Experiment gives NiCl2 (phase not stated) a band gap of 4.7 eV (charge-transfer gap). NiCl2 (P63mc) was studied in GW (G0W0@r2SCAN), where its calculated band gap equals 4.75 eV.
Within HSE06, the (110) surface of V3Au2 (I4/mmm) (6.5 Å film) is found to have a calculated band gap of 0.00 eV.
Rb2Te5 (C2/m) was studied in sX-LDA, where its calculated band gap equals 0.68 eV.
a NbSn(001) slab (No. 63) (t_film = 17.7 Å) was studied in HSE06, where its calculated band gap equals 0.00 eV.